Computed values

Task: estimate the HSE06 result for a Co₂Ni₃Al₂(110) slab in C2/m, no. 12 (9.8 Å thin film) (remark: doubtful: it includes the strain energy of another functional's geometry).
Answer: E_surf 2.13 J m-2

Task: estimate the PBEsol result for a Ba₂Cu₃O₅(010) slab in Immm, no. 71 (5.9 Å thin film).
Answer: E_surf 0.83 J m-2

Q: What does PBEsol give for a hexagonal C40 TiSi₂(112̄0) slab (6.2 Å thin film)?
A: The E_surf is 2.06 J m-2.

Q: What does HSE06 give for an AuIn₄Sb(112̄0) slab in R3̄m, no. 166 (4.6 Å thin film) (remark: doubtful: it includes the strain energy of another functional's geometry)?
A: The E_surf is 0.44 J m-2.

Task: estimate the LDA result for a HfZrN₂(100) slab in Pmmn, no. 59 (14.1 Å thin film) (remark: doubtful: it includes the strain energy of another functional's geometry).
Answer: E_surf 2.93 J m-2

Q: What does HSE06 give for the (0001) surface of Ti6Sn2O in P-3m1 (4.7 Å film) (remark: doubtful: it includes the strain energy of another functional's geometry)?
A: The E_surf is 1.95 J m-2.

Q: What does vdW-DF3-opt1 give for a TlInF₃(110) slab in C2/m, no. 12 (4.2 Å thin film) (remark: doubtful: it includes the strain energy of another functional's geometry)?
A: The E_surf is 0.31 J m-2.

Q: What does LDA give for the (010) surface of Sr2AgAl in P21/m (9.3 Å film) (remark: doubtful: it includes the strain energy of another functional's geometry)?
A: The E_surf is 0.81 J m-2.

Task: estimate the r2SCAN result for a Mn₃Co(110) slab in Fm3̄m, no. 225 (6.0 Å thin film).
Answer: E_surf 1.79 J m-2

Q: What does r2SCAN give for a Sr₂Pd₃(110) slab in Cmce, no. 64 (9.7 Å thin film)?
A: The E_surf is 1.02 J m-2.

Task: estimate the r2SCAN result for a CaAs₂(010) slab in Pnma, no. 62 (5.7 Å thin film).
Answer: E_surf 0.78 J m-2

Q: What does r2SCAN give for a BaSrCl₄(112̄0) slab in R3̄m, no. 166 (7.5 Å thin film)?
A: The E_surf is 0.32 J m-2.